[r²SCAN ΔSCF] amorphous InGaZnO4 (cooled at 3 K/ps), hydroxyl's O at interstitial H (charge -1; with two electrons trapped on metals) (remark: a learned potential made the glass; some sites may ionize in a larger cell; some sites aren't minima in HSE06; most sites include a lasting rearrangement of the glass; most sites are probably less stable than at charge +1): 1σ spread of the O 1s core-level binding-energy shift over 33 sites = 0.55 eV
[r²SCAN ΔSCF] non-crystalline In–Ga–Zn oxide with [In]:[Ga]:[Zn] = 4:1:1, O atom (of those within 4 Å) whose 1s level changes most at an O vacancy (charge +2) (remark: not checked against measurements; a learned potential made the glass; some sites include a lasting rearrangement of the glass): 1σ spread of the O 1s core-level binding-energy shift over 31 sites = 0.41 eV